First-principles data

[DFT-r2SCAN] amorphous GaZnO_x (Ga/Zn = 1/1), O vacancy holding one H (charge 0; as H on metal; the missing O was bonded to 2 Ga and 1 Zn; nearest metals Ga at 1.6 Å, Ga at 2.0 Å, Zn at 2.2 Å, Ga at 3.3 Å and Ga at 3.5 Å) (remark: not checked against measurements; a learned potential made the glass; it may ionize in a larger cell; this form is never the stable one in HSE06): standard deviation of the full EPR spectrum due to In, Ga and H hyperfine splittings = 145.2 mT, RMS field spread σB of the whole In, Ga and H EPR hyperfine pattern about its center of gravity (largest single-nucleus contribution excluded) = 7.0 mT, participation ratio P of the spin distribution (~160-atom cell, whole cell = 1) = 0.027
[r²SCAN-D4//ωB97X-D3(BJ)] gaseous SeHEt, name: ethylhydridoselenium (remark: not checked against measurements; the ion is at best metastable): adiabatic electron affinity (anion is a weakly bound complex of fragments) = -0.15 eV, anion VDE (anion is a weakly bound complex of fragments) = 2.26 eV
[ωB97M-V/C-PCM//B3LYP-D4 with no outer waters] reaction of [SiO(OH)3]⁻ with C4H6O5 in water to give [Si(C4H4O5)(OH)3]⁻ and H2O, ligand, in any protonation state: L-malate (remark: not checked against measurements, and ωB97M-V/SMD's mean absolute error on binding constants is 8.1 log units): logarithmic equilibrium constant log K at 25 °C = 12.4
[ωB97X-D3(BJ)] gaseous GeMeF2, name: difluoro(methyl)germanium: Hirshfeld charge on Ge = 0.49 e, Hirshfeld (stockholder) charge of the coordinated methyl group = 0.01 e, Hirshfeld atomic charge of each F = -0.25 e, unpaired spin population on germanium from Hirshfeld analysis = 0.67, Hirshfeld spin population of the methyl group = 0.19, Hirshfeld Nα − Nβ for each F atom = 0.07